Computed values

CH3CNHCH3(ads) → CH3CNHCH2(ads) + H(ads) on the Ru(0001) surface
functional: harmonic transition-state theory on optB88-vdW//rev-vdW-DF2
remark: the same calculation in rev-vdW-DF2 missed its lab check on barriers
log10 of the rate constant of the forward reaction in s⁻¹ at 200 °C: 4.9
log10 of the rate constant of the forward reaction in s⁻¹ at 300 °C: 6.2
log10 of the rate constant of the forward reaction in s⁻¹ at 400 °C: 7.2
common logarithm of the rate constant of the back reaction in s⁻¹ per site, at 300 °C and unit coverages: 5.7

V_O with added H near the a-Al2O3/a-InGa3Zn2O8 interface, 2.6 Å into the amorphous InGa3Zn2O8 from interface 1
functional: r2SCAN
remark: one site in one model; includes a wider rearrangement of the stack; a lower structure may be missing; the passivant doesn't stay bonded at the defect; not checked against measurements
ΔE_pass relative to H2 molecules, E_F at mid-gap of a-InGa3Zn2O8 (negative = exothermic): -1.19 eV